Calculated properties

Sr$_{4}$ZrTi$_{3}$O$_{12}$(100) surface (P4/mmm, no. 123), Sr$_{4}$O$_{4}$-terminated, with ZrTi$_{3}$O$_{8}$ beneath, from the bulk band edges; HSE06; electron affinity: 1.39 eV
MgZn2Se3 (Cc), (010) surface, ending in MgZnSe2 over Zn2Se2, from the bulk band edges; r²SCAN; electron affinity: 3.76 eV
Y$_{4}$Zr$_{3}$O$_{12}$(10$\bar{2}$) surface (P1, no. 1), terminated by 2 O, with 4 O beneath, from the bulk band edges; r²SCAN; electron affinity: 1.76 eV
MgV$_{2}$O$_{4}$(101) surface (I4$_{1}$/a, no. 88), terminated by half a plane of V, with Mg beneath, from the bulk band edges; HSE06; electron affinity: 1.35 eV
BaSr2MgSi2O8 (P-3m1), (11-20) surface, ending in 2 O over BaSr2MgSi2O4, from the bulk band edges; HSE06; electron affinity: 0.52 eV
NiC2O4 (P21/c), (010) surface, ending in 2 O over C, from the bulk band edges; HSE06; electron affinity: 4.24 eV
SrCuSF(101) surface (P4/nmm, no. 129), S-terminated, with CuF beneath, from the bulk band edges; r²SCAN; electron affinity: 2.25 eV
HfS2 (Fd-3m), (110) surface, ending in half a plane of HfS2 over HfS2, from the bulk band edges; HSE06; electron affinity: 5.45 eV
Ca$_{2}$SnSe$_{3}$(10$\bar{1}$2) surface (P$\bar{3}$m1, no. 164), Ca$_{2}$SnSe$_{3}$-terminated, with Ca$_{2}$SnSe$_{3}$ beneath, from the bulk band edges; r2SCAN+rVV10; electron affinity: 2.43 eV
Sr$_{3}$NiNb$_{2}$O$_{9}$(0001) surface (P$\bar{3}$m1, no. 164), terminated by half a plane of Ni, with SrO$_{3}$ beneath, from the bulk band edges; HSE06; electron affinity: 1.22 eV
ZnV$_{2}$O$_{6}$(310) surface (Pbcn, no. 60), terminated by 3 O, with ZnV$_{2}$ beneath, from the bulk band edges; r²SCAN; electron affinity: 6.18 eV
Mg(ClO$_{4}$)$_{2}$(010) surface (P2$_{1}$/c, no. 14), O-terminated, with Cl and O beneath, from the bulk band edges; HSE06; electron affinity: 3.05 eV
BaAgTeF(100) surface (P4/nmm, no. 129), BaAgTeF-terminated, with BaAgTeF beneath, from the bulk band edges; HSE06; electron affinity: 1.63 eV
NaCl-type CsH(100) surface, CsH-terminated, with CsH beneath, from the bulk band edges; r2SCAN+rVV10; electron affinity: 0.83 eV
BaCdSbF (P4/nmm), (101) surface, ending in Sb over CdF, from the bulk band edges; r2SCAN+rVV10; electron affinity: 3.74 eV
palmierite-type Ba$_{3}$(PO$_{4}$)$_{2}$(01$\bar{1}$2) surface, BaO-terminated, with O beneath, from the bulk band edges; HSE06; electron affinity: -0.69 eV
pseudolyonsite (Cu$_{3}$V$_{2}$O$_{8}$), (010) facet, terminated by O (out of CuO), with Cu (out of CuO), O, V, CuO$_{4}$, V, O and CuO beneath, from the bulk band edges; r²SCAN; electron affinity: 5.27 eV
Ca2YW2O8(AsO4) (I41/a), (001) surface, ending in 2 O over Ca, from the bulk band edges; r²SCAN; electron affinity: 3.34 eV
LuTa$_{3}$O$_{9}$(10$\bar{1}$) surface (P2$_{1}$/m, no. 11), Lu-terminated, with 2 O beneath, from the bulk band edges; r²SCAN; electron affinity: 2.57 eV
La2FeAlO6 (R-3), (10-11) surface, ending in O over half a plane of Al and LaO, from the bulk band edges; HSE06; electron affinity: 3.31 eV
MnCN$_{2}$(10$\bar{1}$4) surface (R$\bar{3}$m, no. 166), N-terminated, with MnC beneath, from the bulk band edges; r²SCAN; electron affinity: 3.25 eV
CaSn$_{2}$O$_{4}$(011) surface (Imma, no. 74), terminated by half a plane of Ca, with Sn beneath, from the bulk band edges; HSE06; electron affinity: 1.25 eV
Pb$_{3}$ZrTi$_{2}$O$_{9}$(100) surface (Pmm2, no. 25), Pb$_{3}$O$_{3}$-terminated, with ZrTi$_{2}$O$_{6}$ beneath, from the bulk band edges; r²SCAN; electron affinity: 2.47 eV
TlHgAsS$_{3}$(110) surface (Cmce, no. 64), Tl-terminated, with S and 2 S beneath, from the bulk band edges; HSE06; electron affinity: 3.73 eV